First-principles data

compound & system & functional & remark & result \\
\hline
hydroxylated wurtzite ZnO(0001), with 5.6 bridging OH per nm² & F atom (bonded to Cl) of intact adsorbed ClF3, coverage 0.92 per nm² & PBEsol ΔSCF on r2SCAN+rVV10 geometries & its lab check passed, but had no case like this; the slab has an unscreened polarization field; partly dissociated, with a bond stretched by over 18%; the slab's own field lowers the top's lines by roughly 0.2 eV against the substrate's; at best metastable, as a reacted form is lower; a bond of the surface opens; less sure, as electrons probably drifted into a level that the hole pulls down & F 1s core ionization energy (relative to the vacuum level of the surface with no adsorbate, calibrated using one experimental peak) 688.26 eV \\
hydroxylated (111) surface of bixbyite-type Y2O3 with a bridging OH coverage of 3.1 nm⁻² & F atom (in C2F3O2; bonded to C; one of 2 alike) of the adsorbed product of the step OH* + CF3COOH → O2CCF3* + H2O, adsorption density 0.52 nm⁻² & HSE06 ΔSCF on r2SCAN+rVV10 geometries & its lab check passed, but had no case like this; the product may have lower forms & F 1s core ionization energy (relative to the vacuum level of the surface with no adsorbate, calibrated using one experimental peak) 693.30 eV \\
bare AlN(10-10) surface & F atom (bonded to C; F-C 1.30 Å; one of 2 alike) of intact adsorbed hexafluorobutadiene, adsorption density 1.08 nm⁻² & HSE06 ΔSCF on r2SCAN+rVV10 geometries & its lab check passed, but had no case like this; at best metastable, as a reacted form is lower & F 1s core ionization energy (relative to the vacuum level of the surface with no adsorbate, calibrated using one experimental peak) 693.55 eV \\
relaxed-Si0.25Ge0.75(001)/SiO2 heterostructure & added F atom (bonded to 1 Ge at 1.76 Å; 0.2 Å into the amorphous SiO2 from the interface) at a Ge dangling bond (backed by two Si and one Ge) with added F (charge 0; 0.6 Å into the Si0.25Ge0.75 from the interface) in a stack & PBEsol ΔSCF on HSE06 geometries & atoms' shifts narrowly missed their lab check; one small model of the interface; the alloy is an ordered stand-in & F 1s core-level energy below the Si0.25Ge0.75 valence band maximum, with one-point calibration to experiment 684.19 eV \\
amorphous SiO2 with an amorphous HfO2 overlayer & added F atom (bonded to 2 Hf at 2.12 to 2.18 Å with an angle of 109°; 1.0 Å into the amorphous HfO2 from the interface) at an O vacancy with added 2 F (charge 0; 0.5 Å into the amorphous HfO2 from the interface) in a stack & HSE06 ΔSCF & atoms' shifts narrowly missed their lab check; one small model of the interface; includes a wider rearrangement of the stack & F 1s photoelectron binding energy Eb (from the a-HfO2 valence-band top, scale anchored to one experimental line) 681.80 eV \\
H-terminated Si(111) (one H per top-layer Si atom) & F atom (in C2H2F3O2; bonded to C; one of 3 alike) of reacted CF3COOH (turned into C2H2F3O2 (with H from the slab, on Si)), adsorption density 0.87 nm⁻² & PBEsol ΔSCF on r2SCAN+rVV10 geometries & other products may be lower & F 1s core ionization energy (relative to the vacuum level of the surface with no adsorbate, calibrated using one experimental peak) 692.77 eV \\
bixbyite In2O3 exposing an adsorbate-free (111) plane & F atom (bonded to C; one of 6 alike) of intact adsorbed hexafluoroacetylacetone (enol), adsorption density 0.56 nm⁻² & PBEsol ΔSCF on r2SCAN+rVV10 geometries & its lab check passed, but had no case like this & F 1s core ionization energy (relative to the vacuum level of the surface with no adsorbate, calibrated using one experimental peak) 692.82 eV \\
clean Si0.5Ge0.5(100)-p(2×2) with buckled dimers & F atom (bonded to Si of the surface) of reacted WF6 (split into F5W (on Ge and Si) and F (on Si)), adsorption density 0.82 nm⁻² & HSE06 ΔSCF on r2SCAN+rVV10 geometries & its lab check passed, but had no case like this; one random arrangement of the alloy; other products may be lower; less sure, as electrons probably drifted into a level that the hole pulls down & F 1s core ionization energy (relative to the vacuum level of the surface with no adsorbate, calibrated using one experimental peak) 690.13 eV \\
am-HfO2 with a surface F concentration of 6.7 at./nm² & F atom (bonded to Hf of the surface) of reacted XeF2 (split into Xe (with no bond to the surface) and 2 × F (on Hf)), adsorption density 0.84 nm⁻² & r2SCAN ΔSCF on r2SCAN+rVV10 geometries & its lab check passed, but had no case like this; one small patch, and a learned potential made the glass; the surface is metastable, as it has a lower form; other products may be lower & F 1s core ionization energy (relative to the vacuum level of the surface with no adsorbate, calibrated using one experimental peak) 689.30 eV \\
pristine rutile TiO2(110) & F atom (in F4Mo; bonded to Mo, and to Ti of the surface) of reacted MoF6 (split into F4MoO (with O from the slab, on O and Ti) and 2 × F (on Ti)), adsorption density 0.87 nm⁻² & r2SCAN ΔSCF on r2SCAN+rVV10 geometries & its lab check passed, but had no case like this; other products may be lower & F 1s core ionization energy (relative to the vacuum level of the surface with no adsorbate, calibrated using one experimental peak) 690.43 eV \\